When chalcopyrite zinc germanium dinitride is calculated with HSEsol, the heat of formation is -0.4 eV/atom.
When Cs4PdSn4 [I222] is calculated with r²SCAN, the volume per atom is 45 Å^3/atom.
When chromium orthoniobate [#109] is calculated with PBE, the volume per atom is 11 Å^3/atom.
When ReOs4Al3 [Im-3m] is calculated with r²SCAN, the bulk modulus K is 295 GPa.
When KNaAg2C2O6 [#8] is calculated with HSE06, the calculated band gap is 2.9 eV.
We ran r²SCAN on behierite (tantalum orthoborate) and found that its shear modulus G is 171 GPa and its elastic modulus (E) is 432 GPa.
When PbSiO3 [Pna21] is calculated with r²SCAN, the heat of formation is -2.4 eV/atom. Experiment gives PbSiO3 (phase not stated) a formation enthalpy of -273.7 kcal/mol (298 K).
We ran r²SCAN on Al7Os9 [#221] and found that its density is 14.49 g/cm3, its E_compound − E_competing phases is 72 meV/atom, its cohesive energy is 6.48 eV/atom and its density of states at the Fermi level is 0.52 per eV per atom.
We ran r²SCAN on potassium hyperoxide [#15] and found that its heat of formation is -0.9 eV/atom. Experiment gives KO2 (tetragonal, I4/mmm) a formation enthalpy of -284.5 kJ/mol (298 K).
When OsTaSb [#216] is calculated with rev-vdW-DF2, the heat of formation is -0.2 eV/atom.
We ran r²SCAN+rVV10 on BiMg2I [#164] and found that its heat of formation is -0.6 eV/atom.
When CoNi5Pt [Cm] is calculated with r²SCAN, the volume per atom is 11 Å^3/atom.
When GaCu [#166] is calculated with r²SCAN+rVV10, the density is 7.65 g/cm3, the cohesive energy is 3.59 eV/atom and the density of states at the Fermi level is 0.295 per eV per atom.
We ran r²SCAN on AlCuCs2F6 [#123] and found that its heat of formation is -3.0 eV/atom.
When Ta2LaSi2C [#123] is calculated with r²SCAN, the magnetic moment is 0.0 μ_B/atom.
When Mn4Cs3Te6 [#22] is calculated with PBE, the site magnetic moment (max.) is 4.00 μ_B, the μ_0M_s is 0.22 T, the spin polarization ratio at the Fermi energy (absolute value) is 100 % and the FM stabilisation energy against the most favourable competing order is -200 meV per magnetic atom.